Simulation summary

Formula, Space group, System, Theory, Remark, Result
Mo4ReS9Te, Cm, -, r²SCAN, doubtful: it includes the strain energy of another functional's geometry, formation energy per atom -0.79 eV per atom
PbI2, -, "Sn_Pb center in a sheet, 1 out of 12", r²SCAN, -, theoretical maximum bandgap in the neighbourhood of the Fermi energy 2.566 eV; theoretical E_LUMO − E_HOMO 2.566 eV
Cu2Ni3Co (110) surface, P4mm, 3.5 Å thin film, GAM, -, WF 4.56 eV
Zn6Se5Te, P3m1, -, HSE, -, theoretical maximum bandgap in the neighbourhood of the Fermi energy 1.528 eV; theoretical E_LUMO − E_HOMO 1.528 eV
ZrSc2Mg2, I4/mmm, -, PET-OMAD-S (machine-learned potential), -, bulk modulus 47 GPa
Cu3GeO4, -, "(010) surface slab, thickness: approx. 11 Å, indexing: ordered cell, substitution: S for outermost O", HSE12s, -, highest spin moment of any atom 0.520 μ_B
InZn2AuLa (100) surface, I-4m2, 4.4 Å thin film, HSE, doubtful, density of states N(E) averaged over approximately E_F ± 0.2 eV 0.482 states/eV per atom
Nb4SiBi2, I4/mcm, -, PET-OMat-S (machine-learned potential), -, formation energy per atom -0.23 eV per atom
IrMg4Ca, Pmma, "Co_Ir center, 1 out of 4", GGA-PBEsol, -, density of states N(E) averaged over approximately E_F ± 0.4 eV 0.552 states/eV per atom
chalcopyrite InAgTe2, -, "Cd_In center, 1 out of 8", SCAN+rVV10, doubtful: it includes the strain energy of another functional's geometry, substitution energy 0.38 eV
ordered Mg0.6Cd0.2Zn0.2S0.6Se0.4, Cm, -, DFT-LDA, doubtful: it includes the strain energy of another functional's geometry, formation energy per atom -1.06 eV per atom
FeMnBaP2 (100) surface, I-4m2, 5.7 Å thin film, r²SCAN, -, mean nearest-neighbour (NN) spacing 2.455 Å; vertical distance between the film's topmost and bottommost nuclei 4.095 Å; shortest interatomic distance 2.198 Å